Calculated properties

Within DFT-r2SCAN, an O atom (bonded to 3 In; 3.07 Å from the defect) at an O vacancy holding one H (charge -1; as H on metal; the missing O was bonded to 1 In and 2 Ga; nearest metals Ga at 1.6 Å, Ga at 2.2 Å, In at 2.5 Å, Ga at 2.7 Å and Ga at 3.5 Å) in amorphous oxide with a metal composition of In:Ga:Zn = 2:3:1 (remark: not checked against measurements; a learned potential made the glass; it may ionize in a larger cell; metals trap two of the electrons, and in HSE06 such forms are almost never as stable as charge +1; without the cell's charged background, about 0.2 eV higher per unit of positive charge; with the core hole its sign may differ) is found to have an initial-state contribution to the O 1s binding energy shift from the average over O atoms in the defect-free film of -0.53 eV and an initial-state oxygen 1s core-electron binding energy minus that of the same atom without the defect of -0.10 eV. Within DFT-r2SCAN, an O atom (bonded to 1 In, 1 Ga and 1 Zn; 3.41 Å from the defect) at an O vacancy (charge 0; the missing O was bonded to 1 In, 1 Ga and 2 Zn; nearest metals In at 1.9 Å, Zn at 2.0 Å, Zn at 2.2 Å, Ga at 2.3 Å and Zn at 3.6 Å) in reduced-density amorphous InGaZnO4 (ρ = 5.53 g cm⁻³) (remark: not checked against measurements; a learned potential made the glass; with the core hole its sign may differ) is found to have an initial-state contribution to the O 1s binding energy shift from the average over O atoms in the defect-free film of -0.09 eV and an initial-state oxygen 1s core-electron binding energy minus that of the same atom without the defect of 0.12 eV. An O atom (bonded to 1 Ga and 2 Zn; 1.59 Å from the defect) at interstitial H (charge -1; as a hydroxyl; nearest metals Zn at 2.2 Å, Ga at 2.3 Å, Zn at 2.5 Å, Zn at 2.6 Å and Zn at 2.7 Å) in amorphous Ga-Zn oxide (Ga:Zn = 1:5) was studied in DFT-r2SCAN (remark: not checked against measurements; a learned potential made the glass; metals trap two of the electrons, and in HSE06 such forms are almost never as stable as charge +1; includes a lasting rearrangement of the glass; without the cell's charged background, about 0.2 eV higher per unit of positive charge; with the core hole its sign may differ), where its initial-state contribution to the O 1s binding energy shift from the average over O atoms in the defect-free film equals -0.22 eV and its initial-state oxygen 1s core-electron binding energy minus that of the same atom without the defect equals 0.27 eV. An O atom (bonded to 2 In and 2 Zn; 3.14 Å from the defect) at an O vacancy holding one H (charge +1; as H on metal; the missing O was bonded to 2 In and 1 Zn; nearest metals Zn at 1.8 Å, In at 2.1 Å, Zn at 2.7 Å, In at 2.7 Å and Zn at 2.9 Å) in amorphous In-Zn oxide (In:Zn = 1:3) was studied in DFT-r2SCAN (remark: not checked against measurements; a learned potential made the glass; includes a lasting rearrangement of the glass; without the cell's charged background, about 0.2 eV higher per unit of positive charge; with the core hole its sign may differ), where its initial-state contribution to the O 1s binding energy shift from the average over O atoms in the defect-free film equals 0.17 eV and its initial-state oxygen 1s core-electron binding energy minus that of the same atom without the defect equals -0.04 eV.